DFT results

the reaction Ru(EtCp)(dmpd)* + O* → Ru(EtCp)* + CH3C(CH2)CHC(CH3)CH2O* on Ru(0001) (dmpd: 2,4-dimethylpentadienyl) was studied in r²SCAN+rVV10//rev-vdW-DF2 (remark: this method puts whole depositions too far uphill; an adsorbed state has a lower form, perhaps behind a barrier), where its reaction energy E_rxn, non-interacting separate adsorbates equals -1.79 eV.
Within ωB97M-V//r²SCAN+rVV10, the reaction O-H* + Hf(NMe2)4 → O-Hf(NMe2)3* + HNMe2 (first ligand exchange) on hydroxylated monoclinic ZrO2(-111), with 4.5 bridging OH per nm² (1.33 nm² cell) (remark: r2SCAN+rVV10 missed its lab check on barriers) is found to have a forward reaction barrier from the adsorbed state of 0.41 eV, a transition state energy with respect to the isolated reactants of -2.85 eV, a reverse barrier height with respect to the products in their adsorbed state of 0.84 eV and an energetic span of the reaction path, desorption included (largest rise from any state to a later one) of 0.68 eV.
the reaction [Ga(H2O)6]³⁺ + C4H4NO2⁻ ⇌ [Ga(C4H5NO2)(OH)(H2O)4]²⁺ + H2O in aqueous solution (ligand, in any protonation state: succinimidate) was studied in ωB97M-V/SMD//B3LYP-D4 with no outer waters (remark: this method missed its lab check; the method's mean absolute error on like measurements is 8.1 log units), where its decadic logarithm of the complexation constant at 25 °C equals 15.3 and its ΔG° of reaction at 25 °C equals -87.2 kJ mol⁻¹.
Within PBEsol, a supported W_4 cluster on bare AlN(10-10) (adsorption only, no surface reaction) (remark: the same calculation in r2SCAN+rVV10 missed its lab check) is found to have an energy of the heaped or upright form less the flat-lying form of 0.29 eV.
Within r2SCAN, an O atom (bonded to 3 Ga; 2.50 Å from the defect) at an O vacancy holding one H (charge -1; as H on metal; the missing O was bonded to 1 Ga and 2 Zn; nearest metals Ga at 1.7 Å, Zn at 1.9 Å, Zn at 2.1 Å, Ga at 3.2 Å and Ga at 3.6 Å) in amorphous InGaZnO4 (remark: not checked against measurements; a learned potential made the glass; it may ionize in a larger cell; metals trap two of the electrons, and in HSE06 such forms are almost never as stable as charge +1; without the cell's charged background, about 0.2 eV higher per unit of positive charge; with the core hole its sign may differ) is found to have an initial-state O 1s core-level binding energy shift relative to the O average in the defect-free film of 0.34 eV and an O 1s binding energy shift in the initial-state approximation, relative to the same atom without the defect of 0.04 eV.
an extra Mo atom in amorphous HfSiO4 (charge +2, mean over cells) was studied in r2SCAN (remark: a learned potential made the glass), where its Bader charge on the molybdenum (Mo) atom before migration equals 1.47 e, its M_tot at the migration IS equals 4 μ_B, its d_min(Mo–X), X = any atom, migration initial state equals 2.12 angstrom and its glass strain energy at the initial minimum of the migration path equals 2.02 eV.
As on O's site in monoclinic HfO2 in P21/c (charge 0, spin 1/2, on the O site with 3 Hf at a mean 2.08 Å, about C1 symmetry, nucleus: O with 3 Hf at 2.07 to 2.21 Å, 2.59 Å from the atom with the most spin) was studied in HSE06 (remark: this charge is never the stable one), where its ¹⁷O A-tensor eigenvalue of smallest magnitude equals -11.0 MHz, its ¹⁷O HFC principal value Aii (second largest in magnitude) equals -11.1 MHz, its oxygen-17 hyperfine interaction tensor eigenvalue farthest from zero equals -32.6 MHz and its core-polarization contribution to the ¹⁷O isotropic hyperfine coupling constant equals 5.79 MHz.
An In atom (bonded to 6 O at 2.07 to 2.61 Å) in amorphous phase of In-Ga-Zn-O with 2:2:1 cation stoichiometry (undefected host, quenched structure no. 8) was studied in HSE06 on r²SCAN geometries (remark: such values missed their lab check, which had only other elements; a learned potential made the glass), where its C_Q (e²qQ/h) of ¹¹⁵In equals -150 MHz.
Within optB88-vdW//rev-vdW-DF2, the elementary step Al(CH3)3* + IrCl(CO)3* → Al(CH3)3Cl* + Ir(CO)3* on Al/Ir-terminated IrAl(110) (remark: this method puts whole depositions too far uphill; a bond is so stretched that an adsorbate may be little more than its pieces) is found to have a reaction energy E_rxn, non-interacting separate adsorbates of -0.13 eV.
Sc in place of one Mo atom 5.0 Å below the Si-terminated tetragonal MoSi2(112) surface was studied in r²SCAN+rVV10 on rescaled rev-vdW-DF2 geometries (remark: the same calculation in rev-vdW-DF2 missed its lab check on pure metals), where its substitution energy of Sc for Mo relative to bulk Sc and bulk Mo equals 1.73 eV.
A B_i center in tetragonal WSi2 in I4/mmm, No. 139 (energetically preferred site, surrounded by 4 Si and 4 W, B chemical potential from rhombohedral α-B) was studied in r2SCAN (remark: not checked against measurements), where its E_sol (no ZPE) equals 2.76 eV.
AlH(CH3)2 on Al/Ni-terminated NiAl(110) with 8.5 preadsorbed CO per nm² (simulation cell of 0.94 nm² in the surface plane) was studied in rev-vdW-DF2, where its smallest bond length between H of the adsorbate and Al of the surface equals 1.76 angstrom, its longest Al-C bond length in the adsorbate equals 1.96 angstrom and its Al-H bond length of the adsorbed species equals 1.77 angstrom.
Within r²SCAN+rVV10//rev-vdW-DF2, the reaction CH3O* → HCHO* + H* on Ir(211) (remark: not checked against measurements) is found to have a reaction energy E_rxn, non-interacting separate adsorbates of -0.56 eV.
A N_i center in 4H-SiC in P63mc, No. 186 (charge-state-specific ground-state geometry) was studied in DD-r²SCAN (remark: not checked against measurements), where its P_min (q = +1, EF at VBM), lowest principal value of the elastic dipole tensor Pij (P > 0 for expansion) equals 7.7 eV, its intermediate principal component of the defect elastic dipole in charge state +1, Fermi energy at the valence-band maximum, positive for a defect that expands the host equals 9.8 eV and its largest eigenvalue of the defect force-dipole tensor at charge +1, with the Fermi level at the valence band edge (positive when the defect expands the lattice) equals 28.2 eV.
the nickel–strontium neutral-atom pair in isolation (lowest electronic state found, classical scattering, repulsive part of the potential, vs. center-of-mass energy) was studied in scalar-relativistic MP2 (remark: not checked against measurements; far from CCSD(T), as second order isn't enough), where its cross section for momentum transfer at an energy of 100 eV equals 3.67 Å², its cross section for momentum transfer at an energy of 300 eV equals 2.36 Å², its cross section for momentum transfer at an energy of 1000 eV equals 1.36 Å² and its cross section for momentum transfer at an energy of 3000 eV equals 0.704 Å².
Within HSE06-D3(BJ) on r²SCAN+rVV10 geometries, a bilayer of GaSe-type Ga2SSe (Se-Ga-Ga-S from the bottom) on H-MoTe2 midway between AbA BccB and AbA CaaC stacking (sites labeled bottom to top, uppercase for anions and lowercase for cations, strained to the same lattice parameter) (remark: not checked against measurements) is found to have a ΔV (top vacuum − bottom vacuum) of -170.4 mV.